DFT results

## Pt₁₄NiNb [No. 123]
r2SCAN results
electrons per atom (filled shells, Nb 4d): 4.0
band centre from the Fermi level (filled shells, Nb 4d): -3.89 eV
electrons per atom (filled shells, Ni 3d): 8.7
band centre from the Fermi level (filled shells, Ni 3d): -2.08 eV
electrons per atom (filled shells, Pt 5d): 8.9
band centre from the Fermi level (filled shells, Pt 5d): -3.49 eV

## VP₄O₁₂ [No. 15]
r2SCAN+U results
formation energy: -2.3 eV/atom